First-principles data

[ωB97M-V//ωB97X-D3(BJ)] the gas-phase dissociative electron attachment e⁻ + GaCl2(iPr-amd) → GaCl2 + iPr-amd⁻, iPr-amd: N,N'-diisopropylacetamidinato (remark: not checked against measurements): thermochemical threshold at 0 K = 2.37 eV